Calculated properties

r²SCAN-D4//ωB97X-D3(BJ) predicts that the gas-phase dissociative ionization e⁻ + SnCl3(OSiMe3) → SnCl3 + OSiMe3⁺ (rearranged) + 2 e⁻ (remark: not checked against measurements) has a thermodynamic threshold (T = 0 K) of 9.76 eV.
B2GP-PLYP-D3(BJ)//ωB97X-D3(BJ) gives the gas-phase dissociative electron attachment e⁻ + 4-NCC6H4NH2 → C6H6N (SMILES Nc1cc[c]cc1) + CN⁻ (parent molecule: 4-aminobenzonitrile) (remark: not checked against measurements) a thermodynamic threshold (T = 0 K) of 2.15 eV.
ωB97M-V//ωB97X-D3(BJ) predicts that the gas-phase dissociative electron attachment e⁻ + RhMe(CO)4 → Rh(CO)4⁻ + CH3 (remark: not checked against measurements) has a thermodynamic threshold (T = 0 K) of -0.52 eV.
B2GP-PLYP-D3(BJ)//ωB97X-D3(BJ) predicts that the gas-phase dissociative electron attachment e⁻ + VO(OMe)3 → V(OMe)3 + O⁻ (remark: not checked against measurements) has a thermodynamic threshold (T = 0 K) of 5.60 eV.
PBE0-D3(BJ)//ωB97X-D3(BJ) gives the gas-phase dissociative ionization e⁻ + TiCpF → TiF⁺ + Cp + 2 e⁻ (remark: not checked against measurements) a thermodynamic threshold (T = 0 K) of 11.34 eV.
CCSD(T)//ωB97X-D3(BJ) gives the InH2 + Cl⁺ + 2e⁻ channel in the electron ionization of gas-phase InH2Cl (remark: not checked against measurements) a thermodynamic threshold (T = 0 K) of 17.09 eV.
CCSD(T)//ωB97X-D3(BJ) gives the gas-phase dissociative electron attachment e⁻ + nPrCOOH → CH3CH2CH2CO2 + H⁻ (parent molecule: butyric acid) (remark: not checked against measurements) a thermodynamic threshold (T = 0 K) of 3.96 eV.
ωB97M-V//ωB97X-D3(BJ) predicts that the gas-phase dissociative electron attachment e⁻ + BBr3(OMe2) → BBr3⁻ + Me2O (remark: not checked against measurements) has a thermodynamic threshold (T = 0 K) of -0.18 eV.
r²SCAN-D4//ωB97X-D3(BJ) predicts that the gas-phase dissociative ionization e⁻ + SiH3(Me-amd) → SiH2(Me-amd)⁺ + H + 2 e⁻ (Me-amd: N,N'-dimethylacetamidinato) (remark: not checked against measurements) has a thermodynamic threshold (T = 0 K) of 8.19 eV.
r²SCAN-D4//ωB97X-D3(BJ) predicts that the gas-phase ion-pair formation e⁻ + Te(OH)(OMe) → Te(OH)⁻ + OCH3⁺ (rearranged) + e⁻ (remark: not checked against measurements) has a thermodynamic threshold (T = 0 K) of 7.89 eV.
r²SCAN-D4//ωB97X-D3(BJ) predicts that the gas-phase dissociative electron attachment e⁻ + SnHCl → SnH + Cl⁻ (remark: not checked against measurements) has a thermodynamic threshold (T = 0 K) of 0.31 eV.
r²SCAN-D4//ωB97X-D3(BJ) gives the loss of H⁻ from WO2H2 on gas-phase electron attachment to leave neutral WO2H (remark: not checked against measurements) a thermodynamic threshold (T = 0 K) of 2.72 eV.
r²SCAN-D4//ωB97X-D3(BJ) gives the gas-phase dissociative electron attachment e⁻ + BCpCl2 → BCpCl + Cl⁻ (remark: not checked against measurements) a thermodynamic threshold (T = 0 K) of 1.23 eV.
ωB97M-V//ωB97X-D3(BJ) predicts that dissociative electron attachment to gas-phase Y(SH)2 forming SH⁻ and Y(SH) (remark: not checked against measurements) has a thermodynamic threshold (T = 0 K) of 1.26 eV.
PBE0-D3(BJ)//ωB97X-D3(BJ) gives the gas-phase dissociative electron attachment e⁻ + ZnMe(SiMe3) → Zn(SiMe3)⁻ + CH3 (remark: not checked against measurements) a thermodynamic threshold (T = 0 K) of 2.09 eV.
r²SCAN-D4//ωB97X-D3(BJ) predicts that the loss of H⁻ from SnHBr2 on gas-phase electron attachment to leave neutral SnBr2 (remark: not checked against measurements) has a thermodynamic threshold (T = 0 K) of 0.50 eV.
ωB97M-V//ωB97X-D3(BJ) predicts that the gas-phase dissociative ionization e⁻ + PH2(OtBu) → PH2⁺ + OtBu + 2 e⁻ (remark: not checked against measurements) has a thermodynamic threshold (T = 0 K) of 13.07 eV.
B2GP-PLYP-D3(BJ)//ωB97X-D3(BJ) predicts that the gas-phase ion-pair formation e⁻ + Nb(NtBu)(OH)2 → Nb(NtBu)(OH)⁺ + OH⁻ + e⁻ (remark: not checked against measurements) has a thermodynamic threshold (T = 0 K) of 9.80 eV.
PBE0-D3(BJ)//ωB97X-D3(BJ) gives dissociative electron attachment to gas-phase In(OAc)3 forming OAc⁻ and In(OAc)2 (remark: not checked against measurements) a thermodynamic threshold (T = 0 K) of 0.88 eV.
PBE0-D3(BJ)//ωB97X-D3(BJ) gives fragmentation of a free ZnI molecule into atomic zinc and the I⁻ anion upon electron capture (remark: not checked against measurements) a thermodynamic threshold (T = 0 K) of -1.76 eV.
B2GP-PLYP-D3(BJ)//ωB97X-D3(BJ) gives the gas-phase dissociative ionization e⁻ + InMe(SH) → In(SH)⁺ + CH3 + 2 e⁻ (remark: not checked against measurements) a thermodynamic threshold (T = 0 K) of 9.24 eV.
CCSD(T)//ωB97X-D3(BJ) gives the gas-phase dissociative electron attachment e⁻ + GaH2Br → GaH2⁻ + Br (remark: not checked against measurements) a thermodynamic threshold (T = 0 K) of 2.77 eV.
CCSD(T)//ωB97X-D3(BJ) predicts that the gas-phase ion-pair formation e⁻ + ZnCp → Zn⁺ + Cp⁻ + e⁻ (remark: not checked against measurements) has a thermodynamic threshold (T = 0 K) of 8.51 eV.
B2GP-PLYP-D3(BJ)//ωB97X-D3(BJ) predicts that the gas-phase dissociative ionization e⁻ + Ni(CO)2(NCMe) → Ni(CO)2⁺ + MeCN + 2 e⁻ (NCMe: acetonitrile) (remark: not checked against measurements; the double hybrid and the other functionals disagree) has a thermodynamic threshold (T = 0 K) of 10.34 eV.
PBE0-D3(BJ)//ωB97X-D3(BJ) gives the gas-phase dissociative ionization e⁻ + SiPhCl3 → SiCl3⁺ + Ph + 2 e⁻ (remark: not checked against measurements) a thermodynamic threshold (T = 0 K) of 12.17 eV.
PBE0-D3(BJ)//ωB97X-D3(BJ) gives the gas-phase dissociative ionization e⁻ + SnHF → SnF⁺ + H + 2 e⁻ (remark: not checked against measurements) a thermodynamic threshold (T = 0 K) of 9.74 eV.
ωB97M-V//ωB97X-D3(BJ) predicts that the gas-phase ion-pair formation e⁻ + SiCl(OMe)3 → SiCl(OMe)2⁻ + OCH3⁺ (rearranged) + e⁻ (remark: not checked against measurements) has a thermodynamic threshold (T = 0 K) of 10.27 eV.
B2GP-PLYP-D3(BJ)//ωB97X-D3(BJ) gives the gas-phase dissociative ionization e⁻ + SnMe2F → SnMeF + CH3⁺ + 2 e⁻ (remark: not checked against measurements) a thermodynamic threshold (T = 0 K) of 11.00 eV.
PBE0-D3(BJ)//ωB97X-D3(BJ) gives fragmentation of a free SiI molecule into atomic silicon and the I⁻ anion upon electron capture (remark: not checked against measurements) a thermodynamic threshold (T = 0 K) of 0.17 eV.
CCSD(T)//ωB97X-D3(BJ) gives the gas-phase dissociative electron attachment e⁻ + MgH(OiPr) → MgH⁻ + OiPr (remark: not checked against measurements) a thermodynamic threshold (T = 0 K) of 3.50 eV.
ωB97M-V//ωB97X-D3(BJ) predicts that the gas-phase ion-pair formation e⁻ + MgEt2 → MgEt⁺ + C2H5⁻ + e⁻ (remark: not checked against measurements) has a thermodynamic threshold (T = 0 K) of 9.02 eV.
r²SCAN-D4//ωB97X-D3(BJ) gives the gas-phase dissociative ionization e⁻ + H3PO3 → HOPHO2⁺ (rearranged) + H + 2 e⁻ (parent molecule: phosphonic acid) (remark: not checked against measurements) a thermodynamic threshold (T = 0 K) of 11.87 eV.